According to a mean-field microkinetic model on r2SCAN+rVV10//rev-vdW-DF2 (worse than guessing on published processes), thermal ALD of CoAl on Al/Co-terminated CoAl(110) from CoCp2, then AlI3, then H2 (doses: 10 Pa for 2 s then 100 Pa for 10 s then 100 Pa for 10 s, with 5 s purges) (remark: this model missed its lab check; the model has no sink for the precursor's carbon, so any that stays limits growth; the slab's lower magnetic state isn't used; self-limited growth, off the film's composition) has a net areal density of Al atoms added per cycle at 300 °C of 0.0059 atoms/nm².
According to HSE06 on r2SCAN geometries, an O atom (bonded to 4 Zn at 1.94 to 2.12 Å) in amorphous Ga-Zn oxide (Ga:Zn = 1:5) (defect-free, quenched sample 7) (remark: such values missed their lab check; a learned potential made the glass) has a NQCC C_Q for ¹⁷O of -2.46 MHz.
According to r2SCAN-D4//ωB97X-D3(BJ), the gas-phase protolysis Pt(CH3)(cod)I + HI → Pt(cod)I2 + CH4 (cod: 1,5-cyclooctadiene) (remark: the same calculation in ωB97M-V missed its lab check on activation energies) has a Δ‡H at 298 K (singlet PES, referenced to separated reactants) of 40.3 kJ/mol.
At the r2SCAN ΔSCF on r2SCAN+rVV10 geometries level, an O atom (in H5O3Si2; bonded to 2 O) of the adsorbed product of the step O-SiH2(SiH3)* + O3 → O-SiH(SiH3)(OOOH)* (earlier: Si3H8 binds at O-H and loses SiH3 as SiH4) on (101)-oriented α-cristobalite SiO2 with a single-silanol surface concentration of 4.9 × 10¹⁴ cm⁻² (coverage 0.61 per nm²) (remark: its lab check passed, but had no case like this; the product may have lower forms) shows an initial-state contribution to the O 1s core-level shift relative to the substrate peak of 3.10 eV.
According to r²SCAN, interstitial ruthenium atom at a 30° Shockley partial dislocation in silicon (space group Fd-3m) (Burgers vector 1/6⟨112⟩, line along ⟨110⟩, glide plane (111), core structure: glide set, with its core atoms paired along the line, one defect per 15.4 Å of line) has a nearest-neighbor distance of Ru at the dislocation core, charge state 0 of 2.28 Å, a Löwdin charge on Ru at the dislocation core in charge state 0 of 0.10 e, a distance r from the core center, most stable site, charge state 0 of 2.1 Å and an excess Voronoi cell volume in the defect-free core at its preferred segregation site (charge state 0) of -1.1 %.
According to LAK on r2SCAN geometries, an O atom (bonded to 2 In and 1 Ga; 3.49 Å from the defect) at interstitial H (charge +1; as a hydroxyl; nearest metals In at 2.5 Å, In at 2.6 Å, In at 2.6 Å, In at 2.7 Å and Ga at 2.8 Å) in amorphous oxide with a metal composition of In:Ga:Zn = 4:1:1 (remark: such values missed their lab check; a learned potential made the glass; the sign means little, as η is near 1) has a NQCC C_Q for ¹⁷O of 3.49 MHz.
At the r²SCAN level, Rh migration by the vacancy mechanism in NiSi (space group Pnma) (starting from Rh on Si's site and a vacancy of Si, whose lowest pair has Rh moved to Ni's site, axes b < a < c, rich limits set by the pure elements or spontaneous vacancies, ignoring other compounds) (remark: this method missed its lab check; may not be converged with the cell's size; an upper bound; diffusion in real samples may be far faster) shows a diffusion activation energy at the equilibrium vacancy concentration under Ni-rich conditions of 1.46 eV and a diffusion activation energy at the equilibrium vacancy concentration under Si-rich conditions of 2.41 eV.
According to PBEsol on r2SCAN geometries, rhenium diffusing by the vacancy mechanism in trinickel silicide (space group Pm-3m) (on Ni's site, paired with a vacancy of Ni) (remark: not checked against measurements; activation energies built on it missed their lab check) has a migration energy for three-dimensional diffusion of 1.16 eV and a peak energy of the highest impurity–vacancy exchange step, measured from the most strongly bound impurity–vacancy pair of 1.10 eV.
According to DD-r2SCAN + one-dimensional multiphonon theory with HSE06 coupling, the (O_i + H_i) complex in β-gallium(III) oxide (space group C2/m) (net spin 1 μB at charge 0 and 0 μB at charge -1, in a metastable form at charge 0) (remark: one charge is never the lowest (negative U); the carrier changes its orbital on the way; the host also self-traps holes; from an extrapolated curve; near or past the s-wave limit, so it only shows fast capture; such values missed their lab check badly, and real capture can be far faster) has a direct MPE hole capture cross section at 300 K (initial charge -1) of 1.3e-13 cm².
According to RPBE//rev-vdW-DF2, the reaction SiH3N(CH3)2* → N(CH3)2* + SiH3* on Si-terminated IrSi(011) (axes b < a < c) precovered with 5.1 F per nm² (1.57 nm² cell) (remark: the surface itself rearranges; any barrier to entering the layer is left out; only an estimate, as no saddle converged) has a transition-state level on the energy profile, with the gas-phase reactant as zero of 1.10 eV.
At the HSE level, interstitial O near the interface of amorphous HfO2 on amorphous Al2O3 (1.7 Å into the amorphous Al2O3 from interface 1, bonded to 2 Al + 1 Hf at charge +2, bonded to 3 Al at charge -2) (remark: one site in one model; the glass itself may hold the carrier; the defect moves or rebonds away from this site; its depth differs with its charge; this method missed its lab check; includes rebonding) shows an unrelaxed trap level (+2 → +1, initial-state geometry) above the valence band top of amorphous HfO2 of 5.30 eV, a structural relaxation energy after vertical charging, q = +2 to q = +1 of 4.36 eV and a total mass-weighted displacement, +2/+1 of 17.3 amu^½ Å.
According to r2SCAN on r2SCAN+rVV10 geometries, a C atom (in CF; bonded to F, and to O and Zr of the surface) of reacted CF2 (split into CF (on O and Zr) and F (on Zr)) on bare (-111) surface of monoclinic ZrO2 (coverage 0.75 per nm²) (remark: other products may be lower; less sure, as electrons probably drifted into a level that the hole pulls down) has a Bader charge on core-ionised C, counting the hole's positive charge of 0.63 e and a number of electrons gained by the adsorbate on core-hole formation from Bader analysis, which overestimates the charge transfer of 1.17.